DFT results

Task: estimate the HSE06 on r2SCAN geometries result for an O atom (bonded to 3 In; 3.21 Å from the defect) at an O vacancy (charge +2; the missing O was bonded to 4 In; nearest metals In at 2.2 Å, In at 2.5 Å, In at 2.9 Å, In at 3.0 Å and In at 3.6 Å) in amorphous In$_2$O$_3$ (a-In$_2$O$_3$) (remark: such values missed their lab check; a learned potential made the glass; the sign means little, as η is near 1).
Answer: NQCC C_Q for ¹⁷O 5.45 MHz

Task: estimate the LAK on r2SCAN geometries result for a Zn atom (bonded to 4 O; 3.90 Å from the defect) at an O vacancy holding two H (charge 0; as two H on metals; the missing O was bonded to 2 In and 2 Zn; nearest metals Zn at 2.1 Å, In at 2.2 Å, Zn at 2.6 Å, In at 3.2 Å and Ga at 3.4 Å) in amorphous InGaZnO4 of low density (5.24 g/cm³) (remark: such values missed their lab check; a learned potential made the glass; includes a lasting rearrangement of the glass).
Answer: C_Q(⁶⁷Zn) -33.3 MHz

Q: What does ωB97M-V//ωB97X-D3(BJ) give for the gas-phase dissociative ionization e⁻ + Nb(OMe) → Nb⁺ + OCH3 + 2 e⁻ (remark: not checked against measurements; unsure, as CCSD(T) disagrees; an atom's spin-orbit lowering may be too small)?
A: The thermodynamic threshold energy at 0 K is 10.72 eV.

Task: estimate the DFT (r2SCAN) result for the Ti-for-Zr substitution in a metal-insulator-metal structure of orthorhombic Hf$_{0.5}$Zr$_{0.5}$O$_2$ with TiN(111) contacts (distance 2.8 Å to the electrode's outermost atomic plane, interface 1, bonds to 6 O, 6.3×10¹³ cm⁻²) (remark: one site in one model; includes another atom's leaving its site; far spins add noise; not checked against measurements).
Answer: formation energy at the electrode's Fermi level (against hcp Ti and hcp Zr) 0.49 eV

Task: estimate the ωB97M-V//r2SCAN+rVV10 result for the etch step (*O)2SiF2 + HF(g) → (*O)SiF3 + *OH (HF breaking the Si-O back bond; once the site has reacted with 1 HF) on α-cristobalite SiO$_2$(101) with 4.9 ≡Si-OH per nm² (one OH per surface Si bearing it) (in-plane supercell area: 1.63 nm2) (remark: not checked against measurements).
Answer: reactant adsorption energy before reaction (negative means binding) -0.58 eV, product energy with respect to the separated reactants -0.24 eV and energy change of reaction from isolated reactants to product, best site found -0.43 eV

Task: estimate the harmonic transition-state theory on rev-vdW-DF2 result for the reaction CHCCCHCHC* → CHCHCCCH* + C* on Ni/Si-terminated NiSi(111) (remark: this method missed its lab check on barriers; the surface itself rearranges).
Answer: log10 of the reverse reaction rate per site in s⁻¹ at unit coverages and 300 °C 2.3

Q: What does scalar-relativistic LDA give for an isolated pair of neutral W atoms (lowest electronic state found, relative to the separate atoms) (remark: not checked against measurements)?
A: The energy relative to the separated atoms at R = 1 Å is 258.4 eV.

Q: What does hybrid DFT (HSE06) give for Co on Hf's site in monoclinic HfO2 (P21/c) (in its lowest form at each charge) (remark: the supercell may bias an open shell's anisotropy; not checked against measurements)?
A: The ΔE$_f$ (q = -1, E$_F$ = E$_{VBM}$) at a hydrostatic volume change ΔV/V$_0$ = -1.5% is -33 meV, the ΔE$_f$ (q = -1, E$_F$ = E$_{VBM}$) at a hydrostatic volume change ΔV/V$_0$ = +1.5% is 46 meV, the formation enthalpy change of the defect in charge state -1 with -2% equibiaxial strain in the (001) plane, Fermi energy at the valence-band edge is -131 meV, the formation enthalpy change of the defect in charge state -1 with +2% equibiaxial strain in the (001) plane, Fermi energy at the valence-band edge is 90 meV, the ΔE$_f$ (q = -1, E$_F$ = E$_{VBM}$) at -1% strain under uniaxial stress along [100] is 12 meV and the ΔE$_f$ (q = -1, E$_F$ = E$_{VBM}$) at +1% strain under uniaxial stress along [100] is -10 meV.

Q: What does DFT (r2SCAN) give for RhAl(110)/SiO$_2$(0001) coincidence interface (α-quartz, O-terminated), Mn on Rh site (1.25 nm² of interface per solute atom, surface cell ratio 10:6, relative rotation 0°, residual SiO$_2$ strain 0.9% / -1.1%) (remark: this method missed its lab check; an idealized interface, with no sites tried inside the SiO2; the partner has distorted; the conductor would break within itself first; the fracture surfaces are metastable; the bare oxygen-rich face may have a lower form)?
A: The Rice-Wang change in cleavage work per impurity atom (negative when embrittling), impurity left on the RhAl side of the cleaved interface is 0.60 eV and the change in work of separation per unit area, solute on the RhAl fracture surface is 0.08 J/m^2.

Q: What does r2SCAN+rVV10 give for the reaction Ca* + F* + Sn(acac)2(g) → Ca(acac)* + SnF(acac)(g) at a top Ca atom (originally bonded to 7 F) on (111) CaF$_2$ surface (in-plane supercell area: 1.52 nm2) (remark: not checked against measurements)?
A: The reaction energy ΔE for taking up the ligand is 0.27 eV.

Q: What does optB88-vdW//r2SCAN+rVV10 give for the reaction Hf(NMe2)4 → C8H23HfN4* + H* (by C-H scission; Hf(NMe2)4 = tetrakis(dimethylamido)hafnium) at a full inhibitor layer of ethanol (bound by EtOH → C2H5O* + ½ H2; 6.7 per nm²) on bare W(110) slab (1.48 nm² periodic slab model) (remark: not checked against measurements; a product has no bond to the surface, and might desorb; its electronic state is in doubt; the inhibitors move aside, over an unknown barrier)?
A: The reaction energy from the separated reactants to the adsorbed products is 0.28 eV.

Task: estimate the ωB97M-V/SMD//B3LYP-D4 result for the intermediate in the aqueous cleavage of the Si-Si bond of Si(SiH3)2(OH)-SiH3 (a cluster model of silicon) by NH3 (3 further explicit waters, etchant at 1 mol/L, direct path with no adduct; at this point: with the bond broken and a new group on the center).
Answer: Wiberg bond index of the Si–Si bond to the leaving group 0.03, intrinsic atomic orbital (IAO) charge on the Si center 0.95 e, partial charge on the leaving silicon from intrinsic atomic orbital analysis -0.22 e and Wiberg bond index of the newly formed Si–N bond 0.60